DFT results

[B2GP-PLYP-D3(BJ)//ωB97X-D3(BJ)] gaseous BCl2(OEt), name: dichloro(ethoxy)borane (remark: not checked against measurements; the ion is at best metastable; a dipole-bound anion wouldn't show in this basis): adiabatic electron affinity (AEA) = -0.35 eV
[rev-vdW-DF2//r2SCAN+rVV10] HNMe2 adsorbed on bare Si(100), with buckled dimers (p(2×2)), adsorbed without dissociation, 0.85/nm² (remark: the same calculation in r2SCAN+rVV10 missed its lab check): adsorption energy E_ads (negative = exothermic) = -1.83 eV
[LAK on r2SCAN geometries] ZnO:Ga (P6_3mc, N_Ga = 5.9×10²⁰ cm⁻³, substitutional on 1.39% of the Zn sublattice), periodic neutral impurities, r2SCAN lattice of the undoped host, spin-orbit coupling neglected (remark: the same calculation in HSE06 missed its lab check): calculated electron-induced band gap change in the pristine host (jellium model, equal carrier density) = -0.004 eV, increase in the absorption threshold energy on adding the same number of electrons to the undoped host in jellium = 0.920 eV, m*_opt (undoped host + jellium, same electron concentration) = 0.398 mₑ, intraband plasma frequency of the pure host at equal electron doping with a homogeneous neutralizing background = 1.43 eV
[LAK on r2SCAN geometries] a-InGaZnO4 at a low density of 5.53 g/cm³, O atom (bonded to 1 In, 1 Ga and 1 Zn at 1.82 to 2.08 Å), defect-free, melt-quenched sample 7 (remark: such values missed their lab check; a learned potential made the glass; the sign means little, as η is near 1): oxygen-17 quadrupolar coupling C_Q = -4.28 MHz
[B2GP-PLYP-D3(BJ)//ωB97X-D3(BJ)] gas-phase dissociation SiH3(nPr) → SiH3 + nPr (remark: not checked against measurements): bond dissociation energy D_0 = 3.53 eV
[r²SCAN] amorphous In-Ga mixed oxide with a molar In-to-Ga ratio of 3:1, In atom (bonded to 6 O; 3.46 Å from the defect) at interstitial H (charge -1; as H on metal; nearest metals In at 1.8 Å, In at 2.1 Å, In at 3.1 Å, In at 3.5 Å and In at 3.7 Å) (remark: such values missed their lab check, which had only other elements; a learned potential made the glass; usually not the lowest form at this charge): ¹¹⁵In NQCC (C_Q) = -226 MHz, ηQ = 0.82
[r2SCAN with HSE06 band edges + a polaron self-interaction correction] InAl7N8 (Cm), Zr substitutional on In, ordered alloy, μ(Zr) = -3.96 eV, μ(In) = 0 eV, with μ = 0 for each pure element (remark: not checked against measurements): formation energy at the VBM for charge state 0 = 2.66 eV
[PBEsol on HSE06 geometries] alpha-quartz SiO2 (P3221), Cr on Si's site, charge -1, spin 3/2, about C2 symmetry, nucleus: Si with 4 O at 1.57 to 1.63 Å, 3.2 Å from the atom with the most spin, mean of 2 alike: net unpaired spin inside the atomic Voronoi polyhedron = 0.011 electrons
[PBE0-D3(BJ)/SMD//B3LYP-D4] F⁻ attack on a Hf(OH)3-OHf(OH)3 cluster representing HfO2 with Hf–O bond rupture in aqueous medium, 3 additional explicit waters, etchant concentration 1 mol/L, via initial coordination of the entering group to the metal (remark: this method missed its lab check; includes the metal's uptake of water; the metal may hold too few waters; forms with a further bridge, which can be much lower, were left out): ΔG(separated reactants → reactant complex) at 25 °C = -29.5 kJ mol⁻¹, relative Gibbs energy of TS1 (Hf-F formation, 25 °C, separated reactants taken as zero) = -1.8 kJ mol⁻¹, G(intermediate) − G(separated reactants) at 25 °C (bond intact, new non-aqua ligand on the metal) = -74.9 kJ mol⁻¹, relative free energy of TS2 at 25 °C (Hf-O cleavage, separated reactants taken as zero) = -30.7 kJ mol⁻¹, G_rel of the product complex (25 °C, reference: infinitely separated reactants) = -34.9 kJ mol⁻¹
[HISS + transition-state theory with r2SCAN prefactors] interstitial hydrogen in amorphous indium zinc oxide (In:Zn = 1:5), average of all samples (remark: a learned potential made the glass; the activation energy is too high, to judge by measurements): effective activation energy of defect diffusion, charge state +1, 100 to 400 °C = 1.21 eV
[ωB97X-D3(BJ)] reactant complex of the gas-phase reaction CoCp(CO) + B(OH)(OSiH3)2 → CoH(OB(OSiH3)2)Cp(CO), triplet; second reactant: a molecular model of boron's hydroxyl; surface modeled: silica: integrated spin density on the atoms of reactant 1 = 1.91
[optB88-vdW//rev-vdW-DF2] surface reaction Al(C2H5)F2_ads → AlF2_ads + C2H5_ads on Al3Ta(110), Al termination (remark: the same calculation in rev-vdW-DF2 missed its lab check): reaction barrier measured from the adsorbed reactant = 0.91 eV, Ea,app (from the gas-phase reactant) = -1.28 eV
[GGA-PBEsol] OH-covered monoclinic HfO2(-111) (2.3 terminal OH nm⁻², 2.3 bridging OH nm⁻², 2.3 H2O nm⁻²), band of the torsion of OH2 bonded to Hf (3 modes per cell), 1.3 nm² per periodic cell (remark: such values missed their lab check in r2SCAN+rVV10): intensity-weighted ⟨ν̃_harm⟩ = 537 cm^-1
[PBE0-D3(BJ)//ωB97X-D3(BJ)] dissociative attachment process e + ReO3F → O⁻ + ReO2F in the gas phase (remark: not checked against measurements): thermochemical threshold Eth(0 K) = 4.56 eV
[HSE06 on r2SCAN geometries] Ge (germanium) (Fd-3m), under uniaxial tension along [110], all other stress components relaxed (remark: the same calculation in r2SCAN missed its lab check): ideal tensile strength estimated at the r2SCAN peak strain = 14.1 GPa
[r2SCAN+rVV10] perovskite-phase CaTiO3 with 1 yttrium and 1 niobium co-substituted for titanium in every 8 formula units, stress-free P1 structure, lowest-energy arrangement identified (remark: not checked against measurements): O-projected weight of the valence band edge = 0.89, Y-projected weight of the valence band edge = 0.06, Ti weight at the conduction band minimum (CBM) = 0.77, Nb weight at the conduction band minimum (CBM) = 0.16, O weight at the conduction band minimum (CBM) = 0.05